compound; symmetry; theory; remark; enthalpy of mixing ΔH_mix with respect to pure Pm3̄m silicon and Pm3̄m bismuth [meV atom⁻¹]
Bi₅Si₃; Pm3̄m, No. 221; DFT-PBE; doubtful: it includes the strain energy of another functional's geometry; 268.5